Computed values

crystal & space group & system & theory & calculated density [g cm⁻³] & mean nearest-neighbour distance [Å] & lattice constant a [Å] & unit-cell edge length b [Å] & lattice parameter c [Å] & closest interatomic contact involving tungsten [Å] \\
\hline
ordered W$_{0.5}$Mo$_{0.5}$O$_{3}$ & Cmm2 & starting from Cmm2 polymorph 2 & r²SCAN & 5.541 & 1.774 & 10.72 & 10.74 & 3.912 & 1.782 \\